Computed values

compound  symmetry  system  functional  remark  surface energy [J/m²]  expt.
L12 Fe3Pd  Pm-3m  (111) surface plane, 4.3 Å thin film  PBEsol  doubtful: it includes the strain energy of another functional's geometry  2.16  -
cinnabar-type HgSe  P3121  (10-10) surface, 13.5 Å film  LDA  doubtful: it includes the strain energy of another functional's geometry  0.45  -
hcp iron  -  (10-11) surface plane, 11.2 Å thin film  MEAM (force field)  -  2.27  Fe (Im-3m): mean surface energy 1.95 J/m²
zircon-type lutetium phosphate  -  (110) surface plane, 9.6 Å thin film  PET-OMat-S (machine-learned potential)  -  0.90  -
β-Zn2V2O7  C2/m  (110) surface, 15.1 Å film  PBEsol  -  0.46  -
ordered TiGe0.5Si1.5  C222_1  (110) surface plane, 11.9 Å thin film  PBE  doubtful: it includes the strain energy of another functional's geometry  1.63  -
HfPdSi  Pnma  (010) surface plane, 7.7 Å thin film  revPBE  doubtful: it includes the strain energy of another functional's geometry  2.10  -
nantokite (copper(I) chloride)  -  (110) surface plane, 5.8 Å thin film  PBE  doubtful: the cells may differ in a second way, such as a distortion that only some of them made, so their differences needn't come from the stated change  -0.08  -
CuGaSSe  Cc  (010) surface plane, 7.7 Å thin film  PBEsol  -  0.47  -
alpha-hafnium  -  (10-10) surface plane, 11.0 Å thin film  PBEsol  -  2.06  -
In5N2P2As  I-4m2  (100) surface, 5.9 Å film  LDA  doubtful: it includes the strain energy of another functional's geometry  0.87  -
TaInS2  P-6m2  (11-20) surface plane, 5.0 Å thin film  PBEsol  doubtful: it includes the strain energy of another functional's geometry  1.28  -